Computed values

r2SCAN meta-GGA predicts that a (100) film of Pd₂Au₃In₂ intermetallic (slab thickness of about 9 Å, surface indexed in the ordered cell) has a work function φ of 4.59 eV.